* reaction intermediate for Si–O bond cleavage by H2PO4⁻ in the SiO2 cluster model Si(OSiH3)3-OH in aqueous solution, 3 further explicit waters, etchant at 1 mol/L, associative path; at this point: adduct: B3LYP-D4/C-PCM Si-O bond distance (bond to the leaving group) 1.700 Å
* ordinary-density a-SiO2 constructed with a bond-switching algorithm, reaction Si-O + NH3 → Si-NH2 + H-O of one molecule with one Si-O bond, at one 1.61 Å bond picked as typical, with the attacked Si bonded to 4 O, and the leaving O to 2 Si at an angle of 132° to the bond, before the molecule comes: r²SCAN+rVV10 (remark: the glass is a bond-switching model) q_Bader(attacked Si) 3.27 e, Bader charge on the leaving O atom -1.64 e
* +2 charged peroxide defect (self-trapped holes) in amorphous indium gallium zinc oxide (In:Ga:Zn = 1:2:1), on atoms within a few Å of an O site at the top of the valence band, originally bonded to Ga at 1.88 Å, Zn at 1.95 Å, Zn at 2.00 Å, Zn at 2.08 Å: r²SCAN (remark: a learned potential made the glass; not checked against measurements, and a related check on crystals missed; a single hole may be bound too weakly; one site in one model; includes a lasting rearrangement of the glass; a lower form of another sort isn't counted; the holes would rather be in the valence band) effective correlation energy U -0.48 eV
* dissociative (e,2e) reaction of gas-phase Ta(SiH3)Cl4 leading to neutral Ta(SiH3)Cl3 and the Cl⁺ ion: ωB97M-V//ωB97X-D3(BJ) (remark: not checked against measurements) thermodynamic threshold energy at 0 K 16.78 eV
* o-HfO2 (No. 29), Mg-vacancy pair (Mg_Hf–v_O), in its lowest form at each charge: HSE06 (remark: not checked against measurements) lowest eigenvalue of the elastic dipole tensor in charge state 0 (positive for lattice expansion) -5.6 eV, intermediate eigenvalue of the elastic dipole tensor in charge state 0 (positive for lattice expansion) 2.2 eV, largest principal value of the elastic dipole tensor in charge state 0 (positive for lattice expansion) 4.8 eV
* baddeleyite (ZrO2), interstitial Co, with the pure elements as reservoirs: r²SCAN with HSE06 band edges (remark: a lower state may be missing; not checked against measurements) midgap formation energy 1.41 eV, stable charge state q at midgap EF 2 e
* Si substituting for Ti at the (011) twin boundary in C54 TiSi2, 3.53 solute atoms per nm², with a the shortest axis and c the longest: LAK + Landauer transport (remark: the same calculation in r2SCAN missed its lab check on pure metals' clean boundaries; may not be converged) solute-induced increase in specific grain boundary resistance 0.805 fΩ m², resistance–area product (RA) 1.62 fΩ m², average reflection probability R 49.9 %, Landauer G/A 0.3082 ×10¹⁵ S/m²
* N1 Ta1 (No. 187), WC-type structure, under a constant hydrostatic tension of 2 GPa, in tension along [0001], other stresses relaxed, stress and strain counted from the hydrostatic state: RPBE Cauchy stress at 15% tensile strain 75.8 GPa
* 4H-SiC (P63mc), Fe on Si's site, 4H polytype, charge 0, spin 2, on the hexagonal site of Si, about Cs symmetry, nucleus: Fe with 4 C at 1.98 Å, part of the defect and with the most spin: HSE06 (remark: transition-metal guests' couplings missed their lab check; the orbital term is left out, and may be large) ⁵⁷Fe hyperfine principal value of smallest magnitude -6.16 MHz, principal value of A(⁵⁷Fe) with the middle absolute value -9.51 MHz, largest-magnitude principal value of the ⁵⁷Fe hyperfine tensor -13.9 MHz, core-electron contribution to the iron-57 contact hyperfine constant -29.1 MHz
* P63mc 4H-SiC with 1.56% substitution of C by N (7.6×10²⁰ cm⁻³), periodic array of neutral dopants, site beside 4 Si (quasi-cubic), at the undoped r2SCAN lattice, site symmetry 3m, no spin-orbit coupling: LAK on r²SCAN geometries (remark: not checked against measurements; another form is close in energy, and other methods may prefer it) free electrons per dopant 1
* SiH3 adlayer on Si-terminated Mo5Si3(110), 1.01 nm² cell: RPBE//rev-vdW-DF2 (remark: not checked against measurements; at best metastable in rev-vdW-DF2; a forced packing, past saturation) mean reaction energy per adsorbate for forming the adlayer from SiH4(g) and H2(g), at 9.9 nm⁻² 0.60 eV
* hcp Ru(0001) / 3 atomic planes of N-terminated rock-salt TiN(111) / CsCl-type RuAl(110) junction, listed from the bottom up, matched at 12:10:6 surface cells, strained by up to 3.8%, each crystal's close-packed rows turned from the last one's by 27° then 21°: r²SCAN (remark: this method missed its lab check; an idealized interface; it has moments that may be an artifact) interfacial work of adhesion between TiN and the underlying Ru 3.77 J m-2, Wad (TiN/upper RuAl) 3.43 J m-2